DFT results

tetragonal ordered Na₃OCl₀.₅I₀.₅ in P4/mmm, No. 123 by MACE-MPA-0 (machine-learned potential) → lowest zone-center optical phonon frequency (negative if imaginary) 65.51 cm^-1
InCoVF6 in P42nm by PBE+U → ΔH_f -2.54 eV per atom
orthorhombic NiCoGeSi in Pmc2₁, No. 26, -1.5% [100] uniaxial strain by GGA-PBE → near-Fermi-level density of states (DOS, window half-width ≈ 0.2 eV) 0.371 states/eV per atom, ΔE vs. the undeformed cell 0.395 meV per atom, tension-positive uniaxial stress -0.811 GPa
hexagonal intermetallic SrAu₂ in P6/mmm, No. 191 by GGA-PBE (remark: without LO-TO splitting) → highest optical phonon frequency at Γ 115 cm^-1
orthorhombic tantalum titanium oxide TaTiO₄ in Cmmm, No. 65, biaxial ε_∥ = -0.75%, (100) plane by WC → calculated bandgap 0.00 eV
hexagonal ordered W₀.₅Mo₀.₅Co₃ in P6̄m2, No. 187 by MACE-MPA-0 (machine-learned potential) → cell volume per atom 11.6 Å3/atom
InGaTe2, sheet by PBEsol+SOC (remark: doubtful) → VBM depth below vacuum 5.06 eV
rhombohedral intermetallic CoAl in R3̄m, No. 166, biaxial ε_∥ = -0.5%, (0001) plane by GGA-PBE → net magnetic moment μ 0.67 μB/atom
orthorhombic SiC₂O₆ in C222, No. 21 by HSE06 → calculated bandgap 8.68 eV
rhombohedral lead cadmium zirconium telluride PbCdZrTe₄ in R3m, No. 160 by rev-vdW-DF2 → near-Fermi-level density of states (DOS, window half-width ≈ 0.2 eV) 0.351 states/eV per atom
cubic perovskite NbSrO₃, biaxial ε_∥ = -1.2%, (001) plane by GGA-PBEsol (remark: doubtful: the k-mesh, or the interpolation on it, may be too coarse) → density of states at the Fermi level 0.236 states/eV per atom
trigonal ordered GaP₀.₅As₀.₅ in P3m1, No. 156 by LDA → aggregate shear-wave velocity V_S 3.216 km/s, Debye temperature Θ_D from the average sound velocity 386.5 K
zinc-blende Si₀.₅Ge₀.₅ by PET-OMAD-S (machine-learned potential) → cell volume per atom 21.2 Å3/atom
hexagonal gallium carbide GaC in P6₃/mmc, No. 194 by LAK → cell volume per atom 12.9 Å3/atom
monoclinic SnSSe in P2/m, No. 10, +1% [001] uniaxial strain by PBE+D3(BJ) (remark: without LO-TO splitting) → highest optical phonon frequency at Γ 300 cm^-1
cubic molybdenum telluride MoTe₂ in Pa3̄, No. 205 by GGA-PBEsol → near-Fermi-level density of states (DOS, window half-width ≈ 0.4 eV) 0.682 states/eV per atom, spin polarisation of the electronic states near the Fermi level -43.31 %, largest local spin magnetic moment μ_spin 1.620 Bohr magnetons
molybdenum rhenium sulfide MoReS₄, free-standing 2D crystal by GGA-PBE → unit-cell edge length a 3.144 angstrom, cell parameter along the b axis 5.564 angstrom, mean NN distance 2.397 angstrom, distance between the outermost atomic planes 3.265 angstrom
NbSSe, free-standing 2D crystal, biaxial strain ε_∥ = +2% by GGA-PBEsol (remark: doubtful) → E_vac − E_F 5.92 eV
trigonal ordered SnS₀.₅Se₁.₅ in P3m1, No. 156 by PBE+D3(BJ) → near-Fermi-level density of states (DOS, window half-width ≈ 0.2 eV) 0.404 states/eV per atom
α2-GaTi₃, biaxial ε_∥ = +1.5%, (0001) plane by GGA-PBEsol → unit-cell edge length a 5.704 angstrom, c lattice constant 4.552 angstrom, calculated density 5.522 g/cm3, mean NN distance 2.790 angstrom, shortest Ga nearest-neighbour distance 2.790 angstrom, maximum first-shell Ga–neighbour separation r_max 2.852 angstrom; vs measured: unstrained GaTi3 (D0_19 (Ni3Sn type), P63/mmc): a = 5.741 Å
hexagonal intermetallic MgVHg₆ in P6̄m2, No. 187 by GGA-PBE → net magnetic moment μ 0.40 μB/atom
trigonal Ge₂SiC in P3m1, No. 156, pressurized to 1 GPa by rev-vdW-DF2 → ΔV/V_0 -1.780 %
YAlN2 in Pm by PET-OMat-S (machine-learned potential) → lowest zone-center optical phonon frequency (negative if imaginary) -164.0 cm^-1
Ag2CuSn in Pm by LDA (remark: doubtful: it includes the strain energy of another functional's geometry) → ΔH_f 0.09 eV per atom